Q: What does r2SCAN+rVV10 on rev-vdW-DF2 geometries give for an ordered monolayer of the phosphonic acid C6H7O3P (R-PO(OH)2 → RPO3H* + ½ H2, R = phenyl) on clean Cu(100) (5.26 molecules per square nanometre, with 2 in the computational cell) (remark: this kind of calculation missed its lab check; such changes were mostly too negative; a proton has passed between the heads, so the equation gives their average form)?
A: The ΔWF upon coating is -1.70 eV.